Simulation summary

| crystal | case | method | remark | σ_ion (total, electron impact, 10 eV) [Å²] | σ_ion (total, electron impact, 12 eV) [Å²] | σ_ion (total, electron impact, 15 eV) [Å²] | σ_ion (total, electron impact, 20 eV) [Å²] | σ_ion (total, electron impact, 30 eV) [Å²] | σ_ion (total, electron impact, 50 eV) [Å²] |
|---|---|---|---|---|---|---|---|---|---|
| gaseous YOF | name: fluorooxoyttrium | binary-encounter-Bethe (BEB) theory on Hartree-Fock orbitals with an ωB97M-V threshold | not checked against measurements | 0.105 | 0.646 | 1.49 | 2.98 | 4.88 | 6.68 |
| gaseous ZnMe(OEt) | name: ethoxo(methyl)zinc | binary-encounter-Bethe (BEB) theory on G0W0 levels//ωB97X-D3(BJ) | not checked against measurements | 0.0400 | 0.509 | 1.70 | 4.49 | 8.73 | 12.5 |
| gaseous InCl(NMe3) | name: chloro(trimethylamine)indium | binary-encounter-Bethe (BEB) theory on G0W0 levels//ωB97X-D3(BJ) | not checked against measurements | 0.437 | 1.70 | 3.95 | 8.21 | 14.2 | 19.0 |
| gaseous PtCl2(cod) | name: dichloro(1,5-cyclooctadiene)platinum | binary-encounter-Bethe (BEB) theory on Hartree-Fock orbitals with an ωB97M-V threshold | not checked against measurements | 0.332 | 1.57 | 4.52 | 10.7 | 20.0 | 28.1 |